r2SCAN+rVV10//rev-vdW-DF2 run on the reaction Ni(tmeda)Cl* + AlH3Cl* → NiH(tmeda)Cl* + AlH2Cl* on Al-terminated NiAl(100), tmeda: tetramethylethylenediamine (remark: this method puts whole depositions too far uphill) finished: reaction energy with each species adsorbed separately = -0.16 eV
RPBE//rev-vdW-DF2 run on the reaction Al(CH3)3* + ZrCl4* → Al(CH3)3Cl* + ZrCl3* on Al-terminated D023-ZrAl3(110) (remark: this method puts whole depositions too far uphill) finished: reaction energy with each species adsorbed separately = 0.76 eV
r2SCAN+rVV10 run on amorphous SiO2 with an areal fluorine density of 4.1 atoms/nm², etch step (*O)SiF3 + *Si-F → *O-*Si + SiF4(g), where the two that stay were already bonded before the step (SiF4 leaving, with a neighbour's F; once the site has reacted with 1 HF), at the Si that starts bonded to F at 1.56, F at 1.57, F at 1.57 and O at 1.61 Å, whose 1.61 Å bond breaks, 1.45 nm² cell (remark: this method missed its lab check on desorption; one patch of a glass that a learned potential made; one site of one small amorphous model; the surface is metastable, as it has a lower form) finished: rxn energy (to sep. products) = 3.36 eV
r2SCAN+rVV10//rev-vdW-DF2 run on step HfBr4* + SiH3* → HfBr3* + SiH3Br* on the Si-terminated (210) facet of HfSi (axes b < c < a) (remark: this method puts whole depositions too far uphill) finished: reaction energy with each species adsorbed separately = 0.33 eV
HSE06-D3(BJ)//r2SCAN+rVV10 run on GaF3(01-12) surface at its five-coordinated site, ligand transfer F* + TiCl4 → Cl* + TiFCl3, which hands Cl to a top Ga atom (originally bonded to 5 F), 2.01 nm² cell (remark: not checked against measurements; the ligand ends on another atom) finished: reaction energy from the most strongly bound state found to the separated products = 1.45 eV
r2SCAN+rVV10//rev-vdW-DF2 run on SiH3SiH2SiH2* dissociation into SiH2SiH2* and SiH3* on the Si/Ti-terminated Ti5Si3(0001) surface (remark: not checked against measurements; run without spin, with rev-vdW-DF2's change with spin added; the program warned about an electronic state; an adsorbate has partly split) finished: reaction energy with each species adsorbed separately = -1.30 eV
rev-vdW-DF2//r2SCAN+rVV10 run on otherwise uncovered (2×1) Si(001) with SB steps in the rebonded configuration, reaction BH2* → BH* + H* (decomposition of an adsorbed fragment; the group's H moves to a surface Si atom that is three or more bonds from its site, and its B atom bonds to a surface Si atom that is two bonds from its site) at two neighbouring rebonded atoms at a step's foot (Si-BH2 and Si-H), 4.73 nm² cell (remark: not checked against measurements; a bare dimer is flat rather than buckled in some state; its electronic state is in doubt; the steps were kept buckled, though a level form with spins is lower in some methods; the surface rearranged as it relaxed) finished: reaction energy (negative = exothermic) = -0.23 eV
RPBE//rev-vdW-DF2 run on the reaction AlH(Me-amd)* → Al(Me-amd)* + H* on Al-terminated Ni2Al3(10-11), Me-amd: N,N'-dimethylacetamidinate (remark: this method puts whole depositions too far uphill) finished: reaction energy with each species adsorbed separately = 0.33 eV
RPBE//r2SCAN+rVV10 run on bare tetragonal W2N(001), of the β-Mo2N type, etch step HBr(g) → Br (on 2 W) + H (on 1 W) (HBr splitting its H-Br bond, starting over W and N), 1.46 nm² cell (remark: not checked against measurements; its electronic state is in doubt; the surface is metastable, as it has a lower form) finished: ΔE_rxn (separated reactants → product) = -2.13 eV
optB88-vdW//rev-vdW-DF2 run on surface reaction CCHCHCCHC* → CHCCHCHC* + C* on tetragonal MoSi2(110) with a mixed molybdenum/silicon termination (remark: not checked against measurements) finished: reaction energy with each species adsorbed separately = 0.20 eV
RPBE//rev-vdW-DF2 run on CH3C(CH)OH(ads) → CH3C(CH)O(ads) + H(ads) on Al/Cu-terminated η2-CuAl(001) in the b < c < a axis setting (remark: not checked against measurements) finished: reaction energy with each species adsorbed separately = -0.98 eV
r2SCAN+rVV10//rev-vdW-DF2 run on reaction SiN(CH3)2* + H* → HN(CH3)2* + Si* on Ni/Si-terminated NiSi(010) (axes b < a < c) (remark: not checked against measurements) finished: reaction energy with each species adsorbed separately = 0.34 eV
optB88-vdW//rev-vdW-DF2 run on Langmuir–Hinshelwood step cyclo[C(C(CH2)(CH3))CHCHC(CH3)(O)CHCH](a) + O(a) → cyclo[C(C(CH)(CH3))CHCHC(CH3)(O)CHCH](a) + OH(a) over Ru(10-11) (remark: not checked against measurements) finished: reaction energy with each species adsorbed separately = 0.49 eV
rev-vdW-DF2 on r2SCAN+rVV10 geometries run on a-WO3, reaction W-O + HCl → W-Cl + H-O of one molecule with one W-O bond, at one 1.7 Å bond picked for a low transition state, with the attacked W bonded to 5 O, and the leaving O to 1 W (remark: the same calculation in r2SCAN+rVV10 missed its lab check on reaction energies; a learned potential made the glass; other bonds change too; its cells are open ones, with large voids; the search is unsure in glasses with a metal; the attacked bond doesn't fully break) finished: energy of reaction from the separated gas molecule and glass, negative when energetically favored = -0.94 eV
PBE0-D3(BJ) on r2SCAN+rVV10 geometries run on a-La2O3, reaction La-O + H2 → La-H + H-O of one molecule with one La-O bond, lowest found in a search over such bonds (remark: the same calculation in r2SCAN+rVV10 missed its lab check on reaction energies; a learned potential made the glass; the search is unsure in glasses with a metal; the attacked bond doesn't fully break) finished: energy of reaction from the separated gas molecule and glass, negative when energetically favored = -1.05 eV
optB88-vdW//rev-vdW-DF2 run on the reaction H2* → 2 H* on Ir(111) precovered with 5.8 N per nm², 1.03 nm² cell (remark: not checked against measurements; a stray imaginary mode, so a lower structure may lie near) finished: reaction energy with each species adsorbed separately = -0.74 eV
optB88-vdW//rev-vdW-DF2 run on the reaction CH3CH2OH* → CH2CH2OH* + H* on Mo(110) precovered with 4.5 N(CH3)2 per nm², 1.12 nm² cell (remark: not checked against measurements; the layer rearranges into a higher form than its reference, and a lower one may exist) finished: reaction energy with each species adsorbed separately = -0.01 eV
rev-vdW-DF2//r2SCAN+rVV10 run on ScF3(100) at its fivefold site, ligand transfer F* + HBr → Br* + HF, which hands Br to a top Sc atom (originally bonded to 5 F), 1.62 nm² cell (remark: not checked against measurements) finished: energy of reaction between the separated reactants and the separated products = 0.08 eV, energy of reaction from the isolated reactants to the adsorbed products, without desorption = -0.22 eV, ΔE_des of the gaseous product = 0.30 eV
optB88-vdW//rev-vdW-DF2 run on reaction Sc(MeCp)3* + H* → Sc(MeCp)2* + MeCpH* on Sc/Si-terminated ScSi(010) (axes c < a < b), MeCpH: 1-methylcyclopentadiene (remark: this method puts whole depositions too far uphill; an adsorbed state has a lower form, perhaps behind a barrier) finished: reaction energy with each species adsorbed separately = -0.30 eV
rev-vdW-DF2 run on the reaction Si2H6* → SiH3SiH2* + H* on Si-terminated tetragonal WSi2(112) precovered with 8.0 Cl per nm², 1.24 nm² cell (remark: not checked against measurements; the surface itself rearranges; the layer rearranges into a lower form than its reference; the layer rearranges into a higher form than its reference, and a lower one may exist; the layer has a lower arrangement that the search missed; may include a further rebuilding of the surface) finished: reaction energy with each species adsorbed separately = 0.48 eV
r2SCAN+rVV10//rev-vdW-DF2 run on the reaction Si3H8* → SiH3SiH2* + SiH3* on Co/Si-terminated CoSi(100) precovered with 1.9 (Cp) per nm², 1.56 nm² cell (remark: not checked against measurements; an adsorbate has partly split; an adsorbed state may be short-lived; it may split as it lands; the slab's lower magnetic state isn't used) finished: reaction energy with each species adsorbed separately = -0.86 eV
rev-vdW-DF2 run on reaction HfCp2Cl2* → HfCpCl2* + (Cp)* on Hf/N-terminated HfN(100) (remark: this method puts whole depositions too far uphill) finished: reaction energy with each species adsorbed separately = -1.51 eV
r2SCAN+rVV10//rev-vdW-DF2 run on reaction Al(CH3)* → Al* + CH3* on Al/Ir-terminated IrAl(110) precovered with 9.8 Al per nm², 1.02 nm² cell (remark: this method puts whole depositions too far uphill; an adsorbed state may be short-lived; the search may have missed a lower arrangement of the layer) finished: reaction energy with each species adsorbed separately = -0.20 eV
optB88-vdW//rev-vdW-DF2 run on Cl loss from SiH3Cl* to give SiH3* and Cl* on the Si-terminated (10-12) facet of NbSi2 already carrying 5.2 I adatoms per nm², 1.53 nm² cell (remark: not checked against measurements; the layer rearranges into a higher form than its reference, and a lower one may exist; an adsorbed state may be short-lived) finished: reaction energy with each species adsorbed separately = -0.70 eV
r2SCAN+rVV10//rev-vdW-DF2 run on reaction H2* → 2 H* on Si-terminated Mo3Si(110) precovered with 17.7 H per nm², 1.35 nm² cell (remark: not checked against measurements; an adsorbed state may be short-lived; the layer rearranges into a higher form than its reference, and a lower one may exist; the search may have missed a lower arrangement of the layer) finished: reaction energy with each species adsorbed separately = 0.23 eV
RPBE//rev-vdW-DF2 run on splitting of CF3C(O)CC(CF)O* into co-products CF3C(O)CCO* and CF* on the (100) face of rhodium (remark: not checked against measurements) finished: reaction energy with each species adsorbed separately = -0.45 eV
rev-vdW-DF2 on r2SCAN+rVV10 geometries run on a-MgSiO3, reaction Mg-O + NH3 → Mg-NH2 + H-O of one molecule with one Mg-O bond, at one 1.96 Å bond picked as typical, with the attacked Mg bonded to 4 O, and the leaving O to 1 Si and 3 Mg at angles of 90°, 95° and 156° to the bond (remark: the same calculation in r2SCAN+rVV10 missed its lab check on reaction energies; a learned potential made the glass; other bonds change too; the search is unsure in glasses with a metal; the attacked bond doesn't fully break) finished: energy of reaction from the separated gas molecule and glass, negative when energetically favored = 1.50 eV
r2SCAN+rVV10 run on amorphous Si3N4 with 4.3 F and 4.3 NH per nm², etch step (*N)2(*NH)SiF + HCl(g) → (*N)(*NH)SiClF + *NH (HCl breaking the Si-N back bond (to *N)), at the Si that starts bonded to F at 1.59, N at 1.69, N at 1.80 and N at 1.84 Å, whose 1.80 Å bond breaks, 1.16 nm² cell (remark: not checked against measurements; a ligand bridges two atoms, which the equation doesn't show; its edge-sharing tetrahedra may be unusually reactive; one patch of a glass that a learned potential made; one site of one small amorphous model; the surface is metastable, as it has a lower form) finished: ΔE (separated reactants → product) = 0.15 eV
rev-vdW-DF2 run on reaction of adsorbed H2 with adsorbed O to give adsorbed OH and adsorbed H on the (110) surface of RuAl terminated by both Al and Ru (remark: not checked against measurements) finished: reaction energy with each species adsorbed separately = 0.10 eV
r2SCAN on r2SCAN+rVV10 geometries run on a-InGaZnO4, reaction Zn-O + HBr → Zn-Br + H-O of one molecule with one Zn-O bond, at one 1.97 Å bond picked for a low product, with the attacked Zn bonded to 4 O, and the leaving O to 2 Zn and 2 In at angles of 84°, 113° and 166° to the bond (remark: the same calculation in r2SCAN+rVV10 missed its lab check on reaction energies; a learned potential made the glass; other bonds change too; the search is unsure in glasses with a metal; the molecule falls apart with no barrier; the attacked bond doesn't fully break) finished: energy of reaction from the separated gas molecule and glass, negative when energetically favored = -0.49 eV
RPBE//rev-vdW-DF2 run on splitting of surface-bound SiCl3I into surface-bound SiCl2I and one chlorine adatom on the silicon/titanium-terminated (131) face of C54 TiSi2 (a-axis shortest, c-axis longest) (remark: not checked against measurements; an adsorbate has partly split) finished: reaction energy with each species adsorbed separately = -1.56 eV
rev-vdW-DF2 run on reaction AlH2(hfac)* → AlH(hfac)* + H* on Cu(111), hfac: hexafluoroacetylacetonate (remark: this method puts whole depositions too far uphill; a bond is so stretched that an adsorbate may be little more than its pieces) finished: reaction energy with each species adsorbed separately = -0.27 eV